Computed values

When NaVSi2O6 [C2/c] is calculated with r²SCANh, the energy of formation is -2.91 eV per atom. When Li₂EuGeS₄ [No. 121] is calculated with revPBE, the energy of formation is -1.18 eV per atom.